* NbSbF10(001) (P-1): r2SCAN+rVV10 surface energy 0.1 J m⁻²
* W6ZnO12 (R-3): HSE06 calculated band gap 2.1 eV
* scheelite-type MoSrO4(101) (I41/a): r2SCAN surface energy 0.7 J m⁻²
* Sr3Mg3Pt5TiO18 (P312): r2SCAN ρ 6.57 g/cc, ΔE vs. competing phases 61 meV/atom, E_coh per atom 5.04 eV/atom
* PtFeNaO4 (P2/m), temperature: 300: Boltzmann equation in PET-OMat, on a structure that the potential relaxed and DFT didn't average phonon thermal conductivity at room temperature from Boltzmann transport with an ML potential 10.73 W/m·K, highest principal lattice thermal conductivity at room temperature from the Peierls–Boltzmann equation with a machine-learned force field 20.82 W/m·K, smallest eigenvalue of κ_lat (ML potential, phonon BTE, T = 300 K) 2.04 W/m·K, κ_ph anisotropy ratio (max/min, 300 K, MLFF + BTE) 10.22, average isotopically pure lattice thermal conductivity at room temperature (BTE, machine-learning potential) 10.79 W/m·K, MLIP-BTE average phonon linewidth normalized by frequency at room temperature 2.23 %
* ZnAg2GeTe4 (Pc): r2SCAN+rVV10 ρ 5.99 g/cc, ΔE vs. competing phases 2 meV/atom, E_coh per atom 2.94 eV/atom
* CoNdSb2 (P4/nmm): r2SCAN (remark: 4f moments left out) maximum local magnetic moment 1.42 μB, magnetisation μ_0M 0.00 T, magnitude of the spin polarization at the Fermi level 0.00 %, energetic preference for ferromagnetism over the lowest-lying alternative ordering -14 meV per magnetic atom
* delafossite PdCoO2: r2SCAN ρ 8.01 g/cc, ΔE vs. competing phases -79 meV/atom, E_coh per atom 4.70 eV/atom, Fermi-level density of states 0.12 per eV per atom
* Rb2BrCl5 (P21/m): r2SCAN+rVV10 magnetic moment per atom 0.0 μB per atom
* Cs2SiICl3 (Pnma): r2SCAN+rVV10 shear elastic modulus 5 GPa, elastic modulus (E) 14 GPa
* SiO2 (Ia-3d): PBEsol static dielectric constant 4 [expt.: SiO2 (amorphous, fused silica): static permittivity 3.78]
* NaSi3As (R3m): HSE06 calculated band gap 0.8 eV
* AlBeF5 (C2/c): HSE06 calculated band gap 10.7 eV
* CaHf3N4 (Pm-3m): G0W0 from r2SCAN G0W0 quasiparticle lifetime of electrons 2 eV above the Fermi level 7.2 fs, hot-electron inelastic mean free path at 2 eV calculated with G0W0 6.1 nm, hot-electron inelastic mean free path at 5 eV calculated with G0W0 1.5 nm, τ_h at 2 eV (G₀W₀) 7.8 fs, inelastic mean free path (IMFP) of 2 eV holes from G₀W₀ 5.4 nm
* GaAl2As3 (P3m1), temperature: 300: HSE06 c-axis κ_l at room temperature obtained by solving the BTE at the HSE06 level 37.71 W/m·K
* In3Li2Ge3(051) (Imm2): r2SCAN surface energy 0.7 J m⁻²
* ZrTiN2 (R-3m), spin-orbit: if heavy: phonons alone in r2SCAN, at 300 K phonon contribution to the electrical resistivity at room temperature 19.78 micro-ohm cm, electron MFP at room temperature (r²SCAN, incl. SOC correction if any) 3.7 nm
* Ta3BiO9 (Pc): HSE06 magnetic moment per atom 0.0 μB per atom
* LaBa2As2Cl (P-3m1): HSE06 magnetic moment per atom 0.0 μB per atom
* RaGe2Te3Se2 (Fd-3m): r2SCAN+rVV10 ρ 5.68 g/cc, ΔE vs. competing phases 49 meV/atom, E_coh per atom 3.50 eV/atom
* MoNb2Se (P4/nmm), spin-orbit: if heavy: anisotropic Eliashberg theory in r2SCAN superconducting transition temperature from anisotropic Eliashberg theory in r2SCAN, including any correction for spin-orbit coupling 11.1 K
* ScLu2LaBa3O9 (R3): r2SCAN volume per atom 16 Å^3/atom
* ScGaNb2O8 (Cm): r2SCAN shear elastic modulus 58 GPa, elastic modulus (E) 156 GPa
* Al3Zn5Ag3 (P3m1): r2SCAN shear elastic modulus 29 GPa, elastic modulus (E) 78 GPa
* V5Ge3N (P63/mcm): r2SCAN charge-current spin polarization P_j (majority spin positive) 0.00 %, ω_p,min over all directions 1.91 eV, maximum plasma frequency over all directions 1.95 eV, ρλ product 21.6 10⁻¹⁶ Ω m², ρλ figure of merit along the optimum axis 21.0 10⁻¹⁶ Ω m², ρλ figure of merit along the least favorable axis 22.9 10⁻¹⁶ Ω m²
* ThAlGa3BaN6 (P1): an optimally tuned hybrid with spin-orbit coupling calculated band gap 3.4 eV
* Sc2O3(010) (Amm2): r2SCAN surface energy 1.0 J m⁻²
* Zr2TiS3Br3 (Pmmn): r2SCAN+rVV10 shear elastic modulus 28 GPa, elastic modulus (E) 67 GPa
* NbTiLa2O3N3 (R3): HSE06 calculated band gap 2.4 eV
* In3PtRh2Zr2Sc(102) (Amm2): LDA surface energy 1.5 J m⁻²
* beta-Ta (P42/mnm): r2SCAN ΔE_f 0.0 eV/atom
* Mg2Sb3B4F25 (P1): r2SCAN+rVV10 B_0 27 GPa